With PET-MAD-S 1.6 (machine-learned potential), we obtain for GaBP2 [P3m1] (-0.8% biaxial strain in the (11-20) plane) an E(ε) − E(0) of 1.742 meV atom⁻¹ and an average in-plane stress (tensile positive) of -2.282 GPa.

With SevenNet-l3i5 (machine-learned potential), we obtain for ScHfAu4Si2 [Amm2] (-1.6% biaxial strain in the (001) plane) an E(ε) − E(0) of 4.265 meV atom⁻¹ and an average in-plane stress (tensile positive) of -2.403 GPa.

Calculations on Pb4Sn3Se2Te5 [No. 160] (-2.25% biaxial strain parallel to (0001)) with GGA-PBEsol yield an E(ε) − E(0) of 6.977 meV atom⁻¹ and an average in-plane stress (tensile positive) of -1.613 GPa.

With PET-MAD-S 1.6 (machine-learned potential), we obtain for monteponite (CdO) (-1% biaxial strain parallel to (001)) an E(ε) − E(0) of 1.849 meV atom⁻¹ and an average in-plane stress (tensile positive) of -2.352 GPa.

With GGA-PBEsol, we obtain for RbScGaF7 [No. 38] (ε = +2.4% along [001], all other strain components zero) an E(ε) − E(0) of 1.799 meV atom⁻¹ and a σ_uniaxial (tensile > 0) of 2.459 GPa.

Calculations on Zn3Ga2Se6 [No. 146] (+2% biaxial strain in (10-10), no Poisson relaxation) with r²SCAN yield an E(ε) − E(0) of 6.209 meV atom⁻¹ and an average in-plane stress (tensile positive) of 2.122 GPa.

Calculations on NpCu4Al8 [No. 139] (+4.5% biaxial strain parallel to (001)) with PET-OMat-S (machine-learned potential) yield an E(ε) − E(0) of 35.65 meV atom⁻¹ and an average in-plane stress (tensile positive) of 7.729 GPa.

Calculations on Mg2Cu3SbO6 [No. 167] (-1.6% biaxial strain parallel to (10-10)) with r²SCAN yield an E(ε) − E(0) of 7.173 meV atom⁻¹ and an average in-plane stress (tensile positive) of -5.914 GPa.

Calculations on Ta2W9Mo [P-3m1] (-1.6% biaxial strain in the (11-20) plane) with EAM (force field) yield an E(ε) − E(0) of 13.77 meV atom⁻¹ and an average in-plane stress (tensile positive) of -8.790 GPa.

With PET-OMAD-S (machine-learned potential), we obtain for CaGa2Se2Te2 [Cccm] (+3.6% biaxial strain in the (001) plane) an E(ε) − E(0) of 15.75 meV atom⁻¹ and an average in-plane stress (tensile positive) of 2.406 GPa.

Calculations on wolframite-type MgWO4 [No. 13] (-0.75% uniaxial deformation along [100]) with GGA-PBEsol yield an E(ε) − E(0) of 0.362 meV atom⁻¹ and a σ_uniaxial (tensile > 0) of -1.186 GPa.

With PET-OMat-S (machine-learned potential), we obtain for ScHf2Fe9 [No. 166] (-3% uniaxial deformation along [0001]) an E(ε) − E(0) of 8.052 meV atom⁻¹ and a σ_uniaxial (tensile > 0) of -6.410 GPa.

With CHGNet 0.3.0 (machine-learned potential), we obtain for KSmO2 [No. 166] (ε = +2.25% along [11-20], all other strain components zero) an E(ε) − E(0) of 4.456 meV atom⁻¹ and a σ_uniaxial (tensile > 0) of 3.486 GPa.

With HSE, we obtain for HfZr3Mo2Si4 [No. 38] (-2% biaxial strain parallel to (001)) an E(ε) − E(0) of 15.72 meV atom⁻¹ and an average in-plane stress (tensile positive) of -7.680 GPa.

With PET-OMAD-S+D3(BJ) (machine-learned potential), we obtain for C18H12Br4 [No. 2] (+1.2% biaxial strain parallel to (001)) an E(ε) − E(0) of 0.217 meV atom⁻¹ and an average in-plane stress (tensile positive) of 0.239 GPa.

With PET-OMat-S (machine-learned potential), we obtain for YIr2Si2 [No. 129] (+1.2% uniaxial deformation along [001]) an E(ε) − E(0) of 1.319 meV atom⁻¹ and a σ_uniaxial (tensile > 0) of 2.040 GPa.

Calculations on gamma-GaSe [No. 160] (+0.8% uniaxial deformation along [1-100]) with rev-vdW-DF2 yield an E(ε) − E(0) of 0.339 meV atom⁻¹ and a σ_uniaxial (tensile > 0) of 0.643 GPa.

With r²SCAN+D3(BJ), we obtain for Mo3S2Se4 [No. 8] (+0.75% biaxial strain parallel to (001)) an E(ε) − E(0) of 0.703 meV atom⁻¹ and an average in-plane stress (tensile positive) of 0.932 GPa.

With MACE-MPA-0 (machine-learned potential), we obtain for La2Fe17 [No. 166] (+2% biaxial strain in (0001), no Poisson relaxation) an E(ε) − E(0) of 9.676 meV atom⁻¹ and an average in-plane stress (tensile positive) of 5.290 GPa.

Calculations on BaMg2AgSi [No. 107] (+3% biaxial strain in (001), no Poisson relaxation) with r²SCAN yield an E(ε) − E(0) of 14.06 meV atom⁻¹ and an average in-plane stress (tensile positive) of 2.884 GPa.

With r²SCAN, we obtain for RuIrNi3Al5 [No. 99] (+3% biaxial strain in (001), no Poisson relaxation) (remark: doubtful) an E(ε) − E(0) of 27.06 meV atom⁻¹.

With PET-OMat-S (machine-learned potential), we obtain for Pd2Cu13 [No. 2] (+1.5% biaxial strain parallel to (001)) an E(ε) − E(0) of 2.684 meV atom⁻¹ and an average in-plane stress (tensile positive) of 2.233 GPa.

Calculations on MgGeO3 [No. 61] (-1.5% biaxial strain parallel to (001)) with rigid-ion Morse (force field) yield an E(ε) − E(0) of 2.959 meV atom⁻¹ and an average in-plane stress (tensile positive) of -2.724 GPa.

Calculations on BaSrAgBi [No. 216] (+2% biaxial strain parallel to (111)) with AM05 yield an E(ε) − E(0) of 5.126 meV atom⁻¹ and an average in-plane stress (tensile positive) of 1.184 GPa.

Calculations on Ca2SnO4 [No. 55] (+1.5% biaxial strain parallel to (010)) with PBEsol+D3(BJ) yield an E(ε) − E(0) of 4.212 meV atom⁻¹ and an average in-plane stress (tensile positive) of 3.452 GPa.

With MACE-MPA-0 (machine-learned potential), we obtain for Al4SnGeTe2 [I-4] (+2.4% uniaxial strain along [110]) an E(ε) − E(0) of 2.796 meV atom⁻¹ and a σ_uniaxial (tensile > 0) of 1.276 GPa.

Calculations on Mg7MnO8 [No. 123] (+0.5% uniaxial deformation along [110]) with MACE-MPA-0+D3(BJ) (machine-learned potential) yield an E(ε) − E(0) of 0.198 meV atom⁻¹ and a σ_uniaxial (tensile > 0) of 1.302 GPa.

With MACE-MPA-0 (machine-learned potential), we obtain for NbMo7 [No. 123] (under +1.2% shear between [100] and [001]) an E(ε) − E(0) of 0.577 meV atom⁻¹ and a shearing stress (τ) of 0.967 GPa.

With PET-OMat-S (machine-learned potential), we obtain for AuCu5 [No. 59] (+1.5% uniaxial deformation along [001]) an E(ε) − E(0) of 0.786 meV atom⁻¹ and a σ_uniaxial (tensile > 0) of 1.259 GPa.

With GGA-PBEsol, we obtain for Y2NbVO8 [No. 119] (+0.5% biaxial strain parallel to (110)) an E(ε) − E(0) of 0.344 meV atom⁻¹ and an average in-plane stress (tensile positive) of 0.892 GPa.

Calculations on Sb3S3O2 [No. 139] (-4.5% biaxial strain parallel to (001)) with r²SCAN+D3(BJ) (remark: doubtful: two programs disagree under rev-vdW-DF2) yield an E(ε) − E(0) of 59.90 meV atom⁻¹.

With r²SCAN, we obtain for Y3Ni2Ag3 [No. 189] (+2% biaxial strain parallel to (0001)) an E(ε) − E(0) of 6.335 meV atom⁻¹ and an average in-plane stress (tensile positive) of 2.237 GPa.